Relaxed structures from a DFT study of Pd on Al's site in InAl7N8 (Cm)

They can include metastable forms and reference structures, such as a clean host or a free molecule. Learned potentials proposed many of the starting structures, and made any amorphous part.

A periodic cell (Al55In8N64Pd, atomic moments summing to 2.4 μB), relaxed in r2SCAN:
128
Lattice="-10.1702 -6.3149 -0.003 10.1702 -6.3149 0.003 0.0301 -6.3149 10.9582" pbc="T T T"
Al -0.022 -9.475 0.037
N 1.926 -9.476 0.025
In -10.15 -6.316 -0.002
N -8.041 -6.315 0.004
Al -5.098 -6.315 0.031
N -3.15 -6.315 0.022
N 2.101 -6.315 0.004
Al 5.053 -6.315 0.036
N 7.011 -6.315 0.028
Al -0.022 -3.155 0.036
N 1.926 -3.155 0.024
Al -2.528 -11.039 0.927
Al -7.608 -7.895 0.949
Al 2.532 -7.893 0.949
Al 7.641 -7.907 0.93
Al 2.532 -4.737 0.949
Al 2.562 -11.05 0.952
N -0.653 -10.941 1.019
N -0.659 -8.01 1.017
Al -2.54 -7.894 0.954
N -5.732 -7.782 1.007
N 4.402 -7.78 1.001
N -5.732 -4.848 1.007
N 4.402 -4.849 1.002
Al -2.539 -4.736 0.954
N -0.659 -4.62 1.017
N -0.654 -1.689 1.019
N -3.256 -10.907 2.664
N 6.914 -8.038 2.668
Al 5.035 -7.895 2.743
Al 5.035 -4.734 2.744
Al 0.023 -11.016 2.752
N 1.931 -11.021 2.757
N -8.239 -7.924 2.753
Al -5.095 -7.872 2.755
N -3.178 -7.856 2.763
Al -0.009 -7.91 2.758
N 1.906 -7.911 2.765
Al -5.096 -4.758 2.755
N -3.178 -4.774 2.763
Al -0.008 -4.719 2.757
N 1.907 -4.719 2.765
Al 0.024 -1.613 2.751
N -0.706 -9.473 3.524
N -5.8 -6.315 3.521
N 4.378 -6.315 3.515
N -0.706 -3.157 3.525
Pd -2.475 -12.63 3.618
N -0.352 -12.63 3.688
Al 2.477 -12.63 3.656
Al -7.578 -9.472 3.657
N -5.67 -9.463 3.669
Al 2.592 -9.472 3.659
N 4.5 -9.481 3.672
Al 7.576 -9.507 3.655
Al -2.595 -9.438 3.652
Al -2.492 -6.315 3.655
N -0.569 -6.315 3.666
Al 2.483 -6.315 3.652
N 1.979 -12.63 5.528
In -10.146 -9.473 5.475
N -8.038 -9.471 5.487
Al -5.091 -9.472 5.513
N -3.135 -9.469 5.505
In 0.023 -9.472 5.478
N 2.132 -9.473 5.49
Al 5.079 -9.472 5.516
N 7.035 -9.476 5.508
In -5.066 -6.315 5.472
N -2.951 -6.315 5.486
Al -0.007 -6.315 5.517
N 1.946 -6.315 5.505
In 5.094 -6.315 5.472
Al 0.037 -12.63 5.554
N -2.992 -12.63 5.657
Al 2.578 -14.215 6.444
Al 7.651 -11.057 6.438
Al -7.606 -11.049 6.434
Al 2.578 -11.044 6.444
Al -2.52 -7.888 6.435
Al 2.564 -7.895 6.437
Al -2.508 -14.236 6.463
N -0.632 -14.1 6.501
N -0.632 -11.16 6.501
Al -2.508 -11.024 6.464
N -5.731 -10.934 6.491
N 4.453 -10.936 6.497
N -5.717 -8.008 6.495
N 4.439 -8.009 6.494
N -0.641 -7.779 6.496
N -0.641 -4.85 6.496
Al 0.016 -14.193 8.242
N 1.929 -14.194 8.249
N -8.245 -11.071 8.241
Al 0.015 -11.066 8.242
N 1.929 -11.066 8.248
Al -5.074 -11.031 8.232
Al 5.097 -11.033 8.239
N 7.013 -11.037 8.245
Al -5.074 -7.911 8.236
N -3.158 -7.908 8.242
Al 0.011 -7.874 8.237
N 1.925 -7.874 8.244
Al 5.095 -7.913 8.235
Al 0.011 -4.756 8.238
N -3.16 -14.238 8.258
N -3.16 -11.021 8.258
N -0.691 -12.63 8.998
N -5.776 -9.472 9
N 4.394 -9.473 9.003
N -0.69 -6.315 9.008
Al -2.47 -15.792 9.13
N -0.55 -15.79 9.144
Al 2.507 -15.79 9.134
Al -7.555 -12.63 9.13
N -5.634 -12.629 9.138
Al -2.581 -12.63 9.128
Al 2.608 -12.63 9.135
N 4.529 -12.629 9.143
Al 7.591 -12.63 9.136
Al -2.47 -9.468 9.13
N -0.551 -9.47 9.144
Al 2.507 -9.47 9.134
N -2.931 -15.778 10.947
N -2.931 -9.482 10.947
In 0.021 -12.63 10.956
In -5.042 -9.467 10.952
In 5.128 -9.478 10.955

A periodic cell (Al55In8N64Pd, charge +2, atomic moments summing to 0.8 μB), relaxed in r2SCAN:
128
Lattice="-10.1702 -6.3149 -0.003 10.1702 -6.3149 0.003 0.0301 -6.3149 10.9582" pbc="T T T"
N -2.975 -9.469 0.006
Al -0.021 -9.471 0.033
N 1.924 -9.48 0.03
N -8.044 -6.315 0.005
Al -5.108 -6.315 0.036
N -3.156 -6.316 0.032
In -0.001 -6.315 0.004
N 2.11 -6.314 0.006
Al 5.047 -6.315 0.019
N 7.006 -6.316 0.003
N -2.975 -3.163 0.004
Al -0.022 -3.158 0.034
N 1.924 -3.149 0.03
Al -2.521 -11.063 0.875
Al -7.615 -7.89 0.948
Al 2.526 -7.895 0.946
Al 7.647 -7.886 0.878
Al 2.526 -4.734 0.947
Al 2.555 -11.055 0.951
N -0.661 -10.949 1.014
N -0.658 -8.011 1.018
Al -2.534 -7.893 0.955
N -5.741 -7.782 1.017
N 4.406 -7.779 0.996
N 4.407 -4.851 0.998
N -5.741 -4.848 1.017
Al -2.534 -4.737 0.954
N -0.658 -4.618 1.019
N -0.663 -1.681 1.015
N -3.236 -11.025 2.682
Al 0.009 -10.985 2.733
Al 4.986 -7.879 2.739
N 6.928 -7.927 2.682
Al 4.987 -4.751 2.742
Al 0.008 -1.643 2.734
N 1.904 -11.041 2.772
N -8.268 -7.903 2.768
Al -5.095 -7.872 2.755
N -3.18 -7.88 2.764
Al -0.01 -7.903 2.756
N 1.908 -7.916 2.766
Al -5.095 -4.758 2.754
N -3.18 -4.752 2.763
Al -0.01 -4.725 2.757
N 1.908 -4.713 2.767
N -0.713 -9.472 3.528
N -5.791 -6.315 3.525
N 4.369 -6.316 3.533
N -0.715 -3.156 3.529
Pd -2.506 -12.635 3.665
N -0.494 -12.627 3.724
Al 2.5 -12.63 3.664
Al -7.582 -9.471 3.657
N -5.655 -9.473 3.664
Al 2.586 -9.472 3.66
N 4.514 -9.472 3.665
Al 7.585 -9.517 3.679
Al -2.584 -9.429 3.678
Al -2.489 -6.316 3.652
N -0.57 -6.314 3.668
Al 2.46 -6.315 3.66
N 1.954 -12.629 5.517
In -10.132 -9.479 5.477
N -8.025 -9.473 5.485
Al -5.093 -9.469 5.518
N -3.137 -9.473 5.506
In 0.037 -9.466 5.48
N 2.145 -9.471 5.488
Al 5.078 -9.475 5.52
N 7.033 -9.471 5.508
In -5.06 -6.315 5.478
N -2.948 -6.315 5.478
Al -0.005 -6.314 5.521
N 1.951 -6.314 5.51
In 5.08 -6.315 5.486
N -2.938 -12.628 5.61
Al 0.034 -12.628 5.614
Al 2.576 -14.217 6.448
Al -7.608 -11.05 6.44
Al 7.654 -11.064 6.441
Al 2.576 -11.041 6.448
Al -2.517 -7.88 6.438
Al 2.562 -7.893 6.443
Al -2.491 -14.276 6.489
N -0.631 -14.111 6.513
N -0.631 -11.147 6.514
Al -2.492 -10.983 6.491
N -5.719 -10.936 6.494
N 4.449 -10.937 6.494
N -5.721 -8.006 6.491
N 4.451 -8.008 6.496
N -0.641 -7.782 6.493
N -0.641 -4.847 6.493
N 1.926 -14.192 8.247
N -8.243 -11.07 8.242
N 1.926 -11.066 8.247
Al -5.078 -11.032 8.244
Al 5.093 -11.032 8.238
N 7.01 -11.03 8.241
Al -5.077 -7.912 8.235
N -3.16 -7.915 8.238
Al 0.013 -7.872 8.236
N 1.928 -7.874 8.245
Al 5.092 -7.912 8.246
Al 0.013 -4.757 8.235
N -3.162 -14.229 8.258
Al 0.018 -14.197 8.261
Al 0.018 -11.061 8.262
N -3.161 -11.031 8.258
N -0.689 -12.629 9.006
N -5.78 -9.472 8.998
N 4.39 -9.472 9.001
N -0.694 -6.315 9
Al -2.472 -15.796 9.135
N -0.557 -15.795 9.149
Al 2.503 -15.789 9.134
Al -7.556 -12.63 9.13
N -5.635 -12.629 9.142
Al -2.574 -12.629 9.143
Al 2.607 -12.629 9.133
N 4.527 -12.629 9.137
Al 7.589 -12.63 9.11
Al -2.473 -9.464 9.135
N -0.556 -9.464 9.149
Al 2.503 -9.469 9.134
In -10.116 -12.631 10.94
In -5.058 -9.476 10.949
In 5.111 -9.469 10.951

A periodic cell (Al55In8N64Pd, charge -3), relaxed in r2SCAN:
128
Lattice="-10.1702 -6.3149 -0.003 10.1702 -6.3149 0.003 0.0301 -6.3149 10.9582" pbc="T T T"
In 0.016 -12.627 0.018
In -5.025 -9.502 0.017
Al -0.012 -9.458 0.025
N 1.934 -9.462 0.009
In 5.134 -9.446 0.019
N -8.031 -6.315 -0.001
Al -5.092 -6.313 0.033
N -3.144 -6.311 0.024
Al 5.056 -6.311 0.041
Al -0.028 -3.154 0.032
N 1.92 -3.159 0.008
Al -7.6 -7.906 0.945
Al 2.522 -7.885 0.948
Al 2.51 -4.738 0.944
Al -2.504 -11.093 1.015
Al 2.556 -11.038 0.96
N -0.614 -10.909 0.973
N -0.664 -7.999 1.014
Al -2.554 -7.913 0.972
Al 7.645 -7.85 1.022
N -5.72 -7.791 0.994
N 4.374 -7.77 0.99
N 4.358 -4.854 0.983
N -5.73 -4.839 0.998
Al -2.557 -4.714 0.972
N -0.668 -4.617 1.019
N -0.633 -1.702 1.001
N -3.376 -10.762 2.586
N 6.844 -8.133 2.63
N 1.909 -10.972 2.724
N -8.233 -7.985 2.71
Al 5.056 -7.893 2.738
Al 5.024 -4.731 2.733
Al -0.078 -11.061 2.772
Al 5.042 -11.075 2.771
Al -5.124 -7.871 2.768
Al -0.016 -7.901 2.756
N 1.891 -7.897 2.76
N -3.196 -7.838 2.778
N -3.199 -4.791 2.777
Al -0.024 -4.718 2.762
N 1.886 -4.729 2.763
Al -0.006 -1.604 2.76
Pd -2.178 -12.449 3.342
N -0.711 -9.434 3.518
N -5.889 -6.315 3.508
N 4.345 -6.315 3.506
N -0.723 -3.172 3.521
Al -2.612 -9.492 3.639
Al 2.574 -9.474 3.65
Al 7.545 -9.463 3.64
N 0.005 -12.674 3.74
Al 2.265 -12.631 3.654
Al -7.59 -9.475 3.652
N -5.706 -9.459 3.688
N 4.469 -9.482 3.685
Al -2.514 -6.316 3.66
N -0.584 -6.308 3.671
Al 2.479 -6.316 3.651
In -4.961 -12.628 5.404
In 5.053 -12.628 5.443
N -8.05 -9.475 5.493
Al -5.089 -9.486 5.509
N -3.142 -9.464 5.515
In 0.009 -9.478 5.46
N 2.123 -9.467 5.495
Al 5.079 -9.456 5.512
N 7.029 -9.479 5.519
In 10.178 -9.464 5.468
N -2.981 -6.314 5.494
Al -0.02 -6.314 5.515
N 1.926 -6.314 5.505
Al 0.033 -12.635 5.567
N 2.01 -12.628 5.602
N -2.955 -12.634 5.71
Al -2.509 -14.202 6.45
Al -7.593 -11.056 6.422
Al -2.504 -11.059 6.439
Al 7.633 -11.052 6.433
Al -2.537 -7.892 6.429
Al 2.578 -7.886 6.424
Al 2.584 -14.217 6.452
N -0.62 -14.112 6.52
N -0.614 -11.148 6.516
N -5.727 -10.957 6.479
Al 2.584 -11.039 6.451
N 4.461 -10.924 6.504
N -5.71 -8.017 6.5
N 4.443 -7.984 6.483
N -0.651 -7.779 6.495
N -0.651 -4.849 6.496
Al 0.023 -14.195 8.243
N -8.237 -11.071 8.237
Al 0.022 -11.057 8.242
Al -5.055 -11.033 8.216
Al 5.103 -11.027 8.241
N 7.017 -11.037 8.246
Al -5.067 -7.913 8.237
N -3.154 -7.904 8.242
Al 0.014 -7.871 8.231
N 1.933 -7.87 8.239
Al 5.112 -7.91 8.222
Al 0.014 -4.755 8.233
N -3.152 -14.251 8.275
N 1.938 -14.198 8.26
N 1.936 -11.057 8.26
N -3.149 -11.006 8.27
N -0.687 -12.626 8.992
N -5.761 -9.477 9.007
N 4.406 -9.465 9.013
N -0.682 -6.314 9.006
Al -2.462 -15.792 9.138
N -0.538 -15.787 9.133
Al 2.525 -15.79 9.137
Al -7.543 -12.628 9.13
N -5.625 -12.628 9.134
Al -2.584 -12.627 9.119
Al 2.607 -12.627 9.137
N 4.523 -12.628 9.137
Al 7.593 -12.629 9.142
Al -2.468 -9.464 9.138
N -0.543 -9.464 9.138
Al 2.521 -9.466 9.137
N -2.897 -15.795 10.943
N -2.904 -9.459 10.947
In -0.002 -12.623 10.955
N 2.105 -12.628 10.953
N 7.023 -12.629 10.957

A periodic cell (Al55In8N64Pd, charge -3), relaxed in r2SCAN:
128
Lattice="-10.1702 -6.3149 -0.003 10.1702 -6.3149 0.003 0.0301 -6.3149 10.9582" pbc="T T T"
In -5.036 -9.509 0.018
Al -0.023 -9.479 0.039
N 1.925 -9.478 0.014
In -10.149 -6.325 0.012
N -8.031 -6.322 0
Al -5.087 -6.323 0.031
N -3.144 -6.314 0.023
In -0.038 -6.316 0.001
N 2.07 -6.319 0.001
Al 5.051 -6.315 0.045
N 7.004 -6.316 0.006
N 1.914 -3.157 0.018
In -5.049 -3.147 0.005
Al -0.037 -3.147 0.046
Al -2.52 -11.037 0.909
Al 2.562 -11.047 0.958
N -0.641 -10.943 1.004
N -0.672 -8.013 1.014
Al -7.598 -7.909 0.954
Al -2.56 -7.914 0.976
Al 2.519 -7.893 0.951
Al 7.616 -7.889 0.998
N -5.72 -7.797 1.001
N 4.377 -7.785 0.982
N -5.729 -4.851 0.999
N 4.36 -4.862 0.991
Al -2.561 -4.724 0.97
Al 2.511 -4.743 0.953
N -0.674 -4.619 1.019
N -0.662 -1.688 1.022
N -3.349 -10.686 2.448
N 6.867 -8.096 2.634
N 1.919 -10.985 2.73
N -8.241 -7.972 2.726
Al 5.064 -7.892 2.734
Al -0.034 -11.052 2.779
Al 5.048 -11.08 2.77
Al -5.107 -7.885 2.771
Al -0.031 -7.912 2.757
N 1.872 -7.913 2.756
Al 10.162 -7.905 2.775
N -3.188 -7.838 2.787
N -3.197 -4.786 2.776
Al 5.07 -4.761 2.75
Al -0.033 -4.712 2.764
N 1.87 -4.723 2.763
N -0.709 -9.455 3.519
N -5.874 -6.324 3.51
N 4.291 -6.34 3.473
N -0.728 -3.161 3.524
Al 7.538 -9.454 3.636
Al 2.45 -6.322 3.643
N -0.146 -12.644 3.7
Al 2.314 -12.634 3.659
Al -7.581 -9.483 3.651
N -5.692 -9.472 3.687
Al -2.617 -9.524 3.663
Al 2.578 -9.471 3.651
N 4.475 -9.487 3.679
Al -2.515 -6.316 3.663
N -0.585 -6.311 3.672
Pd -2.693 -12.164 3.829
In -4.952 -12.612 5.364
Al -0.018 -12.632 5.533
In 5.061 -12.632 5.451
N -8.044 -9.48 5.491
Al -5.09 -9.483 5.515
In 0.007 -9.473 5.465
N 2.123 -9.467 5.492
Al 5.071 -9.456 5.512
N 7.025 -9.492 5.518
N -3.158 -9.411 5.549
N -2.979 -6.306 5.495
Al -0.021 -6.315 5.518
N 1.918 -6.316 5.504
In 0.018 -3.163 5.462
N 1.98 -12.63 5.58
N -2.964 -12.676 5.903
Al 2.568 -14.214 6.447
Al -7.586 -11.062 6.419
Al 7.633 -11.057 6.432
Al -2.504 -11.03 6.428
Al 2.568 -11.045 6.447
Al -2.538 -7.871 6.444
Al 2.583 -7.885 6.42
Al -2.495 -14.265 6.492
N -0.608 -14.129 6.518
N -0.611 -11.14 6.52
N -5.724 -10.962 6.476
N 4.449 -10.928 6.502
N -5.728 -8.012 6.503
N 4.446 -7.977 6.471
N -0.652 -7.775 6.501
N -0.653 -4.852 6.499
Al 0.027 -14.199 8.245
N -8.236 -11.078 8.235
Al 0.017 -11.061 8.246
Al -5.049 -11.038 8.209
Al 5.095 -11.028 8.24
N 7.013 -11.043 8.244
Al -5.076 -7.914 8.237
Al 0.017 -7.873 8.234
N 1.933 -7.872 8.239
Al 5.112 -7.911 8.212
Al 0.019 -4.76 8.232
N -3.154 -14.269 8.29
N 1.937 -14.199 8.263
N 1.932 -11.061 8.262
N -3.148 -10.994 8.28
N -3.161 -7.897 8.254
N -0.688 -12.632 8.993
N -5.769 -9.483 8.999
N 4.4 -9.465 9.011
N -0.682 -6.315 9.009
Al -2.459 -15.795 9.122
N -0.534 -15.799 9.14
Al 2.518 -15.796 9.134
Al -7.538 -12.633 9.127
N -5.621 -12.632 9.134
Al -2.587 -12.629 9.107
Al 2.605 -12.629 9.142
N 4.522 -12.628 9.142
Al 7.592 -12.631 9.141
Al -2.47 -9.463 9.138
N -0.544 -9.46 9.148
Al 2.517 -9.468 9.139
N -2.905 -15.767 10.902
N -2.916 -9.471 10.944

A periodic cell (Al55In8N64Pd, charge -2, atomic moments summing to 0.9 μB), relaxed in r2SCAN:
128
Lattice="-10.1702 -6.3149 -0.003 10.1702 -6.3149 0.003 0.0301 -6.3149 10.9582" pbc="T T T"
In -5.053 -9.486 0.004
Al -0.035 -9.486 0.043
N 1.915 -9.483 0.017
In -10.159 -6.315 0.007
N -8.04 -6.315 -0.002
Al -5.091 -6.314 0.032
N -3.145 -6.32 0.022
Al 5.05 -6.316 0.035
N 7.001 -6.318 0.004
Al -0.025 -3.153 0.042
N 1.924 -3.153 0.018
In -5.049 -3.143 0.002
Al 2.509 -7.895 0.94
Al 7.631 -7.91 0.928
Al 2.522 -4.74 0.945
Al -2.551 -11.05 0.977
Al 2.562 -11.048 0.956
N -0.66 -10.946 1.022
N -0.669 -8.014 1.016
Al -7.611 -7.898 0.953
Al -2.555 -7.908 0.967
N -5.731 -7.785 1.002
N 4.362 -7.779 0.972
N 4.38 -4.853 0.985
N -5.728 -4.843 1.003
Al -2.549 -4.729 0.967
N -0.664 -4.622 1.015
N -0.652 -1.692 1.016
N 6.819 -8.195 2.531
N -3.301 -10.837 2.619
N 1.926 -11.007 2.744
N -8.244 -7.938 2.741
Al 5.029 -7.905 2.715
Al 5.07 -4.735 2.729
Al -0.016 -14.215 2.779
Al 5.076 -11.068 2.764
Al -0.007 -11.034 2.772
Al -5.099 -7.876 2.758
Al -0.019 -7.918 2.759
N 1.894 -7.91 2.76
N -3.183 -7.844 2.776
N -3.179 -4.789 2.775
Al -0.011 -4.726 2.756
N 1.899 -4.729 2.759
N -0.716 -9.467 3.523
N -5.828 -6.315 3.512
N 4.363 -6.319 3.499
N -0.697 -3.179 3.515
Al -2.619 -9.485 3.629
Al 7.571 -9.454 3.639
Al 2.487 -6.318 3.647
Pd -2.417 -12.935 3.665
N -0.239 -12.613 3.721
Al 2.419 -12.63 3.657
Al -7.586 -9.475 3.65
N -5.688 -9.46 3.673
Al 2.583 -9.474 3.655
N 4.477 -9.486 3.679
Al -2.497 -6.314 3.657
N -0.57 -6.322 3.666
In -4.992 -12.624 5.42
N -8.042 -9.474 5.488
Al -5.09 -9.482 5.505
N -3.138 -9.458 5.51
In 0.021 -9.469 5.468
N 2.129 -9.47 5.492
Al 5.078 -9.46 5.511
N 7.023 -9.486 5.514
In -5.084 -6.314 5.461
N -2.965 -6.314 5.489
Al -0.011 -6.313 5.513
N 1.937 -6.314 5.502
In 0.015 -3.156 5.466
Al 0.024 -12.624 5.551
N 1.994 -12.629 5.554
N -2.959 -12.605 5.745
Al -2.497 -14.215 6.437
Al 2.577 -14.216 6.445
Al -7.594 -11.054 6.422
Al 7.644 -11.053 6.43
Al 2.579 -11.043 6.445
Al -2.526 -7.885 6.428
Al 2.579 -7.889 6.425
N -0.612 -14.108 6.514
N -0.614 -11.143 6.516
N -5.725 -10.951 6.479
Al -2.498 -11.021 6.462
N 4.454 -10.929 6.498
N -5.716 -8.015 6.494
N 4.449 -7.986 6.482
N -0.643 -7.777 6.495
N -0.643 -4.85 6.495
Al 0.021 -14.195 8.245
N -8.24 -11.071 8.235
Al 0.025 -11.063 8.246
Al -5.064 -11.035 8.22
Al 5.096 -11.029 8.238
N 7.011 -11.038 8.239
Al -5.075 -7.915 8.233
N -3.159 -7.907 8.237
Al 0.016 -7.873 8.234
N 1.933 -7.873 8.238
Al 5.112 -7.908 8.222
Al 0.013 -4.756 8.235
N -3.15 -14.248 8.258
N 1.934 -14.196 8.254
N 1.937 -11.064 8.253
N -3.156 -11.01 8.263
N -0.692 -12.629 8.994
N -5.772 -9.479 9
N 4.401 -9.463 9.003
N -0.684 -6.315 9.006
Al -2.468 -15.792 9.124
N -0.544 -15.793 9.144
Al 2.513 -15.791 9.136
Al -7.549 -12.63 9.126
N -5.63 -12.629 9.138
Al -2.586 -12.63 9.116
Al 2.607 -12.631 9.136
N 4.525 -12.63 9.136
Al 7.591 -12.628 9.131
Al -2.463 -9.47 9.118
N -0.54 -9.466 9.142
Al 2.515 -9.468 9.134
N -2.916 -15.783 10.931
N -2.915 -9.495 10.914
In 0.004 -12.632 10.956
N 2.11 -12.629 10.954

A periodic cell (Al55In8N64Pd, charge -2, atomic moments summing to 0.9 μB), relaxed in r2SCAN:
128
Lattice="-10.1702 -6.3149 -0.003 10.1702 -6.3149 0.003 0.0301 -6.3149 10.9582" pbc="T T T"
In -5.054 -9.492 0.005
Al -0.028 -9.473 0.038
N 1.92 -9.472 0.016
In 5.117 -9.452 0.009
In -10.16 -6.315 0.003
N -8.042 -6.315 0.001
Al -5.098 -6.315 0.029
N -3.151 -6.315 0.03
In -0.031 -6.315 0.002
N 2.076 -6.316 0.001
Al 5.046 -6.315 0.04
N 6.991 -6.315 0.005
Al -0.028 -3.158 0.037
N 1.92 -3.158 0.015
Al 2.563 -11.042 0.948
Al -7.607 -7.903 0.945
Al 2.51 -7.89 0.949
Al 2.511 -4.74 0.949
Al -2.529 -11.077 0.985
N -0.639 -10.933 1.008
N -0.675 -8.01 1.019
Al -2.56 -7.909 0.968
Al 7.642 -7.868 0.988
N -5.73 -7.787 0.998
N 4.369 -7.777 0.992
N 4.369 -4.853 0.991
N -5.73 -4.843 0.998
Al -2.56 -4.721 0.968
N -0.675 -4.62 1.019
N -0.639 -1.698 1.008
N -3.328 -10.86 2.63
N 6.843 -8.087 2.632
N 1.943 -10.983 2.732
N -8.228 -7.962 2.728
Al 5.029 -7.886 2.739
Al 5.028 -4.744 2.739
Al 5.047 -11.073 2.765
Al 0.018 -11.034 2.756
Al -5.124 -7.872 2.762
N -3.199 -7.852 2.777
Al -0.03 -7.918 2.761
N 1.882 -7.905 2.765
N -3.199 -4.779 2.777
Al -0.029 -4.713 2.761
N 1.882 -4.725 2.765
Al 0.018 -1.597 2.755
Pd -2.294 -12.631 3.404
N -0.726 -9.478 3.52
N -5.86 -6.315 3.511
N 4.339 -6.315 3.516
N -0.726 -3.153 3.52
Al -2.627 -9.479 3.643
Al 7.543 -9.467 3.646
N -0.093 -12.63 3.72
Al 2.346 -12.63 3.662
Al -7.588 -9.48 3.655
N -5.692 -9.465 3.677
Al 2.582 -9.465 3.658
N 4.479 -9.48 3.68
Al -2.51 -6.315 3.661
N -0.585 -6.315 3.667
Al 2.468 -6.315 3.656
In -4.986 -12.629 5.425
In 5.064 -12.63 5.461
N -8.05 -9.474 5.491
Al -5.097 -9.489 5.514
N -3.146 -9.47 5.514
In 0.01 -9.476 5.47
N 2.121 -9.47 5.494
Al 5.074 -9.456 5.517
N 7.025 -9.474 5.517
In 10.18 -9.469 5.473
N -2.981 -6.315 5.492
Al -0.025 -6.315 5.517
N 1.921 -6.315 5.508
Al 0.033 -12.63 5.564
N 2 -12.629 5.582
N -2.972 -12.629 5.728
Al -7.603 -11.056 6.426
Al 7.633 -11.052 6.434
Al -2.537 -7.892 6.431
Al 2.568 -7.888 6.429
Al -2.514 -14.202 6.464
Al 2.576 -14.219 6.453
N -0.624 -14.109 6.516
N -0.623 -11.15 6.516
Al -2.514 -11.056 6.464
N -5.736 -10.955 6.485
Al 2.577 -11.04 6.453
N 4.453 -10.925 6.502
N -5.718 -8.019 6.499
N 4.435 -7.988 6.487
N -0.654 -7.781 6.495
N -0.654 -4.848 6.495
Al 0.014 -14.194 8.246
Al 5.09 -14.23 8.242
N -8.249 -11.071 8.239
Al 0.014 -11.065 8.246
Al 10.174 -11.069 8.239
Al -5.068 -11.036 8.223
Al 5.09 -11.03 8.242
N 7.004 -11.038 8.244
N -3.166 -7.906 8.241
Al 0.004 -7.875 8.236
N 1.921 -7.874 8.242
Al 5.102 -7.908 8.225
N -3.159 -14.256 8.282
N 1.927 -14.197 8.259
N 1.927 -11.062 8.259
N -3.159 -11.004 8.281
N -0.7 -12.63 8.999
N -5.775 -9.479 9.005
N 4.395 -9.465 9.008
N -0.693 -6.315 9.006
Al -2.473 -15.799 9.142
N -0.55 -15.79 9.145
Al 2.51 -15.79 9.136
Al -7.557 -12.63 9.128
N -5.639 -12.63 9.137
Al -2.595 -12.63 9.125
Al 2.599 -12.629 9.139
N 4.517 -12.63 9.141
Al 7.584 -12.63 9.136
Al -2.473 -9.461 9.141
N -0.55 -9.469 9.145
Al 2.51 -9.47 9.136
N -2.917 -15.797 10.954
N -2.917 -9.463 10.954

A periodic cell (Al27In4N32Pd, charge +3), relaxed in HSE06 with forces of up to 0.11 eV/Å left:
64
Lattice="-5.0701 6.3149 5.4776 5.0701 6.3149 -5.4776 -5.1002 6.3149 -5.4806" pbc="T T T"
Al -0.009 10.952 -8.259
N -0.729 9.461 -7.438
Al -2.587 9.392 -7.262
Pd -2.525 12.63 -7.338
N -0.575 12.63 -7.298
Al -0.039 6.315 -5.459
N 1.919 6.315 -5.472
N -3.17 9.456 -5.458
In 0.006 9.469 -5.491
N 2.105 9.473 -5.479
N -2.99 12.63 -5.5
N -3.17 15.804 -5.458
Al 2.576 7.883 -4.631
N -0.659 7.788 -4.478
Al -2.545 7.876 -4.534
N -5.745 7.993 -4.493
N -5.742 10.939 -4.476
Al -2.52 10.959 -4.504
N -0.671 11.147 -4.473
N -5.742 14.321 -4.476
Al -2.52 14.302 -4.504
N -5.745 17.267 -4.493
Al -5.079 7.993 -2.781
N -3.192 4.726 -2.716
N 1.881 4.738 -2.732
Al -0.126 4.75 -2.725
N -3.192 7.905 -2.716
Al -0.126 7.88 -2.725
N 1.881 7.892 -2.732
Al -5.097 11.049 -2.732
N -3.182 11.038 -2.736
Al -0.021 11.069 -2.722
Al -5.097 14.211 -2.731
N -3.182 14.223 -2.737
N -5.799 9.484 -1.96
N -0.712 12.63 -1.967
N -0.726 6.315 -1.948
Al -2.595 12.63 -1.853
Al -2.507 3.154 -1.832
N -0.582 3.16 -1.825
Al -2.621 6.315 -1.822
Al -2.507 9.476 -1.832
N -0.582 9.47 -1.825
Al -7.657 9.553 -1.784
Al -7.573 12.63 -1.833
N -5.661 12.63 -1.829
Al -0.022 3.16 0.021
N -3.158 6.315 0.027
In -0.069 6.315 0.005
In -5.064 9.476 -0.013
N -2.966 9.472 -0.002
Al -0.023 9.47 0.021
In -10.132 12.63 -0.036
N -8.036 12.63 -0.007
Al -5.071 6.315 0.129
Al -2.494 11.062 0.847
Al -2.528 4.726 0.95
Al -2.528 7.905 0.95
Al -7.615 11.069 0.943
N -5.74 7.799 1.004
N -5.729 11.157 1
N -3.173 4.75 2.749
N -3.173 7.88 2.749
Al -5.091 7.876 2.755

A periodic cell (Al27In4N32Pd, charge +2, net moment 1 μB), relaxed in HSE06 with forces of up to 0.13 eV/Å left:
64
Lattice="-5.0701 6.3149 5.4776 5.0701 6.3149 -5.4776 -5.1002 6.3149 -5.4806" pbc="T T T"
Al -0.022 10.985 -8.232
N -0.739 9.475 -7.433
Al -2.608 9.435 -7.278
Pd -2.54 12.63 -7.299
Al -2.608 15.826 -7.278
N -0.562 12.63 -7.244
Al -0.043 6.316 -5.453
N 1.914 6.315 -5.476
N -3.17 9.472 -5.453
In 0.007 9.467 -5.486
N 2.108 9.476 -5.474
N -3.17 15.789 -5.453
Al -5.123 9.476 -5.446
N -2.959 12.631 -5.374
Al -5.123 15.784 -5.446
Al 2.556 7.884 -4.602
N -0.684 7.785 -4.483
Al -2.561 7.88 -4.534
N -5.754 7.995 -4.477
N -5.747 10.942 -4.469
Al -2.524 10.985 -4.479
N -0.664 11.143 -4.458
N -5.747 14.319 -4.469
Al -2.524 14.276 -4.479
N -5.754 17.265 -4.477
N 1.852 4.726 -2.784
N 1.852 7.905 -2.784
Al -5.092 7.961 -2.755
N -3.196 4.727 -2.713
Al -0.107 4.752 -2.738
N -3.196 7.905 -2.713
Al -0.107 7.879 -2.737
Al -5.108 11.041 -2.722
N -3.193 11.023 -2.709
Al -0.022 11.065 -2.713
Al -5.108 14.22 -2.721
N -3.193 14.238 -2.708
N -5.809 9.471 -1.955
N -0.72 12.63 -1.963
N -0.721 6.315 -1.945
Al -2.508 3.163 -1.822
N -0.584 3.166 -1.815
Al -2.621 6.316 -1.813
Al -2.509 9.468 -1.822
N -0.584 9.465 -1.815
Al -7.581 12.631 -1.833
N -5.668 12.63 -1.821
Al -2.608 12.63 -1.848
N -3.147 6.315 0.041
In -0.013 6.316 0.008
In -5.063 9.478 -0.008
N -2.962 9.47 0.003
In -10.148 12.63 -0.023
N -8.05 12.63 -0.009
Al -5.072 6.316 0.13
Al -7.632 11.066 0.944
Al -2.514 11.062 0.875
Al -2.531 4.728 0.961
N -5.734 7.803 1.02
Al -2.531 7.903 0.961
N -5.754 11.161 0.994
N -3.176 4.746 2.764
Al -5.092 7.881 2.765
N -3.176 7.885 2.764
